First-principles data

At the r2SCAN with semicore states level, a Ga atom (bonded to 4 O at 1.83 to 1.90 Å) in underdense amorphous InGaZnO4 of density 5.53 g/cm³ (pristine, quenched model 6) (remark: such values missed their lab check; a learned potential made the glass; the sign means little, as η is near 1) shows a NQCC C_Q for Ga-71 of -19.3 MHz.